{"formula": "K2Tl2ZnF6", "sg": "C2/m", "xc": "r²SCAN", "computed smallest direct gap [eV]": 4.15, "computed energy gap including spin-orbit interaction [eV]": 3.70}
{"formula": "Y3HfRh4", "sg": "P4/mmm", "xc": "r²SCAN", "intensity reflection coefficient at 450 nm [%]": 33, "intensity reflection coefficient at 550 nm [%]": 41, "intensity reflection coefficient at 633 nm [%]": 52, "intensity reflection coefficient at 650 nm [%]": 54}
{"formula": "La2IrPdAu", "sg": "P4/nmm", "xc": "r²SCAN", "ρλ product along the least favorable axis [×10⁻¹⁶ Ω m²]": 48.3}
{"formula": "Sr2ZnIrO6", "sg": "P-1", "xc": "r²SCAN", "principal EFG component V_zz at the Sr site [×10²¹ V/m²]": -4.01, "EFG asymmetry parameter η at the Sr site": 0.11, "magnitude of e²qQ/h at the Sr site [MHz]": 29.6, "highest nuclear quadrupole resonance frequency of strontium [MHz]": 4.93, "principal EFG component V_zz at the Zn site [×10²¹ V/m²]": 1.32, "EFG asymmetry parameter η at the Zn site": 0.06}
{"formula": "NaCa2YCl8", "sg": "P2/m", "xc": "r2SCAN+rVV10", "electron effective mass along an axis tilted 18 degrees from [10−1] [m_0]": 2.1, "effective mass of electrons along the crystallographic b axis [m_0]": 3.7, "electron effective mass along an axis tilted 21 degrees from [101] [m_0]": 5.5}
{"formula": "Tl2Np2TiSe6", "sg": "C2/m", "xc": "HSE", "computed bandgap [eV]": 0.59}
{"formula": "ordered K2.75Li0.25MnO4", "sg": "I-42m", "xc": "HSE", "computed bandgap [eV]": 3.78}
{"formula": "Y3AuAl2", "sg": "P4/mmm", "xc": "r²SCAN", "width of the energy range where the principal components of Re ε differ in sign [eV]": 0.00, "average interband ε₂ between 800 and 2500 nm": 29}
{"formula": "dietzeite (Ca2CrO4(IO3)2·H2O)", "xc": "r²SCAN", "energy above hull (E_hull) [meV/atom]": 3, "cohesive energy [eV/atom]": 4.13, "mass per unit volume [g/cm³]": 3.82, "formation energy E_f calculated with spin–orbit coupling (SOC) [eV/atom]": -1.568}
{"formula": "TiNb", "sg": "Pmma", "xc": "r²SCAN", "mean Ti Bader volume [Å³]": 13.8, "mean Nb Bader volume [Å³]": 21.6}
{"formula": "CsCaBiF6", "sg": "Imma", "xc": "r²SCAN", "mean Cs Bader volume [Å³]": 41.5, "mean Ca Bader volume [Å³]": 11.7, "mean Bi Bader volume [Å³]": 17.9, "mean F Bader volume [Å³]": 18.6}
{"formula": "MgV6P4", "sg": "P-6m2", "xc": "r²SCAN", "volume [Å^3/atom]": 13.7}